Q: What does rev-vdW-DF2 give for the cyclo-CH2CHCHCHCHCH adsorption structure on Ir(100)?
A: The shortest bond from adsorbate C to surface Ir is 2.13 Å and the longest C-C bond length within the adsorbate is 1.52 Å.